## trigonal Pb2HgSe2Te in P-3m1
rSCAN results
remark: doubtful: the gap is so narrow that the bands may be inverted
directionally averaged hole effective mass (harmonic mean): 0.558 m_e